Simulation summary

[r²SCAN+rVV10] fluorinated monoclinic ZrO2(-111), with 18.0 F per nm², reaction Zr(OiPr)3* + F* + iPrOH(g) → Zr(OiPr)4* + HF(g) at a top Zr atom (originally bonded to 6 F; already out on the surface, 6.4 Å from its lattice site), in a rebuilt form of the surface, 1.33 nm² cell (remark: not checked against measurements; includes a rearrangement of the surface; the surface has many rebuilt forms, and lower ones may exist; the surface is metastable, as it has a lower form): reaction energy of the ligand's uptake = 0.21 eV
[ωB97M-V//r²SCAN+rVV10] fluorinated anatase TiO₂(101) with an F coverage of 10.3 nm⁻², reaction Ti* + F* + SiI4(g) → TiI* + SiFI3(g) at a top Ti atom (originally bonded to 4 O and 2 F), surface area of 1.16 nm² per cell (remark: not checked against measurements): reaction energy of the ligand's uptake = -0.26 eV
[HSE06-D3(BJ)//r²SCAN+rVV10] CuCl(110), reaction Cu* + Cl* + Hacac(g) → Cu(acac)* + HCl(g) at a top Cu atom (originally bonded to 3 Cl), 1.60 nm² cell (remark: not checked against measurements; the whole slab distorted, so it may not be the real surface): reaction energy of the ligand's uptake = 0.88 eV
[ωB97M-V//r²SCAN+rVV10] α-AlF₃(011̄2) at the hexacoordinated surface site, reaction Al(CH3COO)* + F* + CH3COOH(g) → Al(CH3COO)2* + HF(g) at a top Al atom (originally bonded to 6 F), surface area of 1.92 nm² per cell (remark: not checked against measurements; a state may be metastable): reaction energy of the ligand's uptake = -0.46 eV
[HSE06-D3(BJ)//r²SCAN+rVV10] β-ZrF₄(100) with one ZrF₄ adunit, reaction Zr(dmae)2* + F* + Hdmae(g) → Zr(dmae)3* + HF(g) (dmae = 2-dimethylaminoethoxide) at the added Zr atom (originally bonded to 6 F), surface area of 1.54 nm² per cell (remark: not checked against measurements): reaction energy of the ligand's uptake = -0.09 eV
[HSE06-D3(BJ)//r²SCAN+rVV10] fluorinated bixbyite Y2O3(111), with 3.1 F per nm², reaction Y(OCH3)* + F* + CH3OH(g) → Y(OCH3)2* + HF(g) at a top Y atom (originally bonded to 3 O and 3 F), 1.94 nm² cell (remark: not checked against measurements): reaction energy of the ligand's uptake = 0.48 eV
[r²SCAN+rVV10] bare α-Al2O3(0001), reaction AlCl3* + pyridine(g) → AlCl3(py)* (py = pyridine) at a top Al atom (originally bonded to 3 O), 1.37 nm² cell (remark: not checked against measurements; a state may be metastable): reaction energy of the ligand's uptake = 1.11 eV
[rev-vdW-DF2//r²SCAN+rVV10] (1̄11) HfF₄, reaction Hf(acac)3* + F* + Sn(acac)2(g) → Hf(acac)4* + SnF(acac)(g) at a top Hf atom (originally bonded to 6 F), surface area of 1.78 nm² per cell (remark: not checked against measurements; a state may be metastable; crowded by its periodic images): reaction energy of the ligand's uptake = 0.32 eV
[HSE06-D3(BJ)//r²SCAN+rVV10] PbF₂ (β polymorph), (111) surface, reaction Pb(PMe3)* + PMe3(g) → Pb(PMe3)2* at a top Pb atom (originally bonded to 7 F), surface area of 1.35 nm² per cell (remark: not checked against measurements; a state may be metastable; crowded by its periodic images): reaction energy of the ligand's uptake = 0.59 eV
[RPBE//r²SCAN+rVV10] (110) CuI, reaction Cu(PMe3)* + PMe3(g) → Cu(PMe3)2* at a top Cu atom (originally bonded to 3 I), surface area of 1.52 nm² per cell (remark: not checked against measurements; includes a rearrangement of the surface): reaction energy of the ligand's uptake = -0.13 eV
[rev-vdW-DF2//r²SCAN+rVV10] (011̄2) FeF₃ at the fivefold site, reaction Fe(acac)2* + F* + Hacac(g) → Fe(acac)3* + HF(g) at a top Fe atom (originally bonded to 5 F), surface area of 1.33 nm² per cell (remark: not checked against measurements; a state may be metastable; crowded by its periodic images): reaction energy of the ligand's uptake = 1.16 eV
[RPBE//r²SCAN+rVV10] fluorinated MgO(111), with 13.1 F per nm², reaction Mg(CH3)* + F* + CH4(g) → Mg(CH3)2* + HF(g) at a top Mg atom (originally bonded to 3 O and 3 F), 1.22 nm² cell (remark: not checked against measurements): reaction energy of the ligand's uptake = 3.37 eV